DFT results

According to RPBE//rev-vdW-DF2, Me-amd release from adsorbed SiIN(C(CH3)(NCH3))(CH3) to give adsorbed Me-amd and adsorbed SiI on Ni/Si-terminated NiSi(010) (axes b < a < c) (Me-amd: N,N'-dimethylacetamidinate) (remark: the barrier may be too low, as DFT didn't follow the whole path) has a transition-state energy relative to the adsorbed reactant of 0.26 eV.
At the rev-vdW-DF2 level, the reaction Mo(PhEt)2* → Mo(PhEt)* + PhEt* on Mo(110) precovered with 0.6 PhEt per nm² (1.75 nm² cell, PhEt: ethylbenzene) (remark: this method missed its lab check on clean surfaces' barriers; the path may rise further; only an estimate, as no saddle converged) shows a transition-state energy relative to the adsorbed reactant of 1.00 eV.
At the RPBE//rev-vdW-DF2 level, Br loss from MoBr4* to give MoBr3* and Br* on the Si-terminated (112) facet of tetragonal-phase MoSi2 already covered by 6.5 Br adatoms per nm² (1.24 nm² cell) (remark: the surface itself rearranges; the layer has a lower arrangement that the search missed; the saddle has no imaginary mode on a rigid slab; the layer rearranges into a higher form than its reference, and a lower one may exist; getting through the layer probably has a higher barrier; the reactant is unbound in this method, so this means little) shows a transition-state energy relative to the adsorbed reactant of 4.06 eV.
At the RPBE//rev-vdW-DF2 level, the reaction Co(acac)3* → Co(CH3C(O)CHC(CH2)O)(acac)2* + H* on Co/Si-terminated CoSi(100) precovered with 20.5 Co per nm² (1.56 nm² cell, acac: acetylacetonate) (remark: may include the slab's own magnetism; the reactant is unbound in this method, so this means little) shows a transition-state energy relative to the adsorbed reactant of 0.13 eV.
At the RPBE//rev-vdW-DF2 level, the reaction C6H6* → CHCHCHCHCHCH* on Ir(100) shows a transition-state energy relative to the adsorbed reactant of 1.56 eV and a transition-state energy referenced to the vapor-phase reactant of 0.14 eV.
At the optB88-vdW//rev-vdW-DF2 level, the reaction HCOOH* → HCO* + OH* on Rh(211) precovered with 1.7 hfac per nm² (1.78 nm² cell, hfac: hexafluoroacetylacetonate) (remark: the same calculation in rev-vdW-DF2 missed its lab check on clean surfaces' barriers; the layer has a lower arrangement that the search missed; the search may have missed a lower arrangement of the layer) shows a transition-state energy relative to the adsorbed reactant of 0.81 eV and a reverse reaction barrier with respect to separately adsorbed products of 1.26 eV.
At the optB88-vdW//rev-vdW-DF2 level, Ru(C6H6)(chd)* → Ru(C6H6)* + chd* on the Ru(10-15) surface (chd: 1,3-cyclohexadiene) (remark: the same calculation in rev-vdW-DF2 missed its lab check; an adsorbate's ring lies on the surface, and has nearly left its metal; the barrier may be too low, as DFT didn't follow the whole path; DFT didn't follow the whole path) shows a transition-state energy relative to the adsorbed reactant of 0.22 eV.
At the RPBE//rev-vdW-DF2 level, SiCl3OC(CH3)(CHC(CH3)(O))(a) → acac(a) + SiCl3(a) on CoSi2 (110) with Co/Si termination (acac: acetylacetonate) (remark: a lower, chelated state may have been missed; only an estimate, as no saddle converged; the reactant is unbound in this method, so this means little) shows a transition-state energy relative to the adsorbed reactant of 0.73 eV.
At the optB88-vdW//rev-vdW-DF2 level, the dissociation of adsorbed WOCl4 into adsorbed WCl4 and O on H-covered, Si-terminated tetragonal WSi2(112) (7.2 H nm⁻²) (1.24 nm² cell) (remark: the same calculation in rev-vdW-DF2 missed its lab check on clean surfaces' barriers; the layer rearranges into a higher form than its reference, and a lower one may exist; DFT didn't follow the whole path) shows a transition-state energy relative to the adsorbed reactant of 1.38 eV.
At the r²SCAN+rVV10//rev-vdW-DF2 level, the reaction Ru(Me-amd)2* → Ru(CH3NC(CH3)NCH2)(Me-amd)* + H* on Al/Ru-terminated RuAl(110) (Me-amd: N,N'-dimethylacetamidinate) (remark: the same calculation in rev-vdW-DF2 missed its lab check; the slab's lower magnetic state isn't used) shows a transition-state energy relative to the adsorbed reactant of 0.55 eV.
According to optB88-vdW//rev-vdW-DF2, the reaction C2H2* → 2 CH* on Al-terminated θ-CuAl2(001) precovered with 5.5 N per nm² (1.46 nm² cell) (remark: the same calculation in rev-vdW-DF2 missed its lab check on clean surfaces' barriers; the surface itself rearranges; the layer rearranges into a higher form than its reference, and a lower one may exist; an adsorbed state may be short-lived; the barrier may be too high, as the path starts above the reactants' lowest state) has a transition-state energy relative to the adsorbed reactant of 1.07 eV.
According to RPBE//rev-vdW-DF2, Al(C2H5)(acac)* → Al(C2H5)* + acac* on the Al-terminated NiAl(100) surface (acac: acetylacetonate) (remark: the saddle has no imaginary mode on a rigid slab) has a transition-state energy relative to the adsorbed reactant of 0.61 eV.
According to r²SCAN+rVV10//rev-vdW-DF2, Si2H6(ads) → SiH3SiH2(ads) + H(ads) on Si-terminated Mo3Si(110), PF3-precovered at 3.7 nm⁻² (1.35 nm² cell) (remark: the same calculation in rev-vdW-DF2 missed its lab check on clean surfaces' barriers; the layer rearranges into a higher form than its reference, and a lower one may exist) has a transition-state energy relative to the adsorbed reactant of 0.14 eV, a reverse reaction barrier with respect to separately adsorbed products of 0.77 eV, a transition-state energy referenced to the vapor-phase reactant of -0.90 eV and a TS energy shift, covered minus clean surface, gas-referenced of 0.56 eV.
At the r²SCAN+rVV10//rev-vdW-DF2 level, the reaction Ni(acac)2* → Ni(acac)* + acac* on Al-terminated Ni2Al3(10-11) (acac: acetylacetonate) (remark: the same calculation in rev-vdW-DF2 missed its lab check) shows a transition-state energy relative to the adsorbed reactant of 0.28 eV and a transition-state energy referenced to the vapor-phase reactant of -5.43 eV.
At the r²SCAN+rVV10//rev-vdW-DF2 level, *SiHBr3 → *SiBr3 + *H on Mo5Si3(110) (Si-terminated) (remark: the same calculation in rev-vdW-DF2 missed its lab check; the saddle is mainly another motion than the bond's breaking) shows a transition-state energy relative to the adsorbed reactant of 0.08 eV and a transition-state energy referenced to the vapor-phase reactant of -0.46 eV.
At the rev-vdW-DF2 level, the reaction HfH(NH2)CpCl2* → Hf(NH2)CpCl2* + H* on Hf/N-terminated HfN(100) (remark: this method missed its lab check) shows a transition-state energy relative to the adsorbed reactant of 0.92 eV.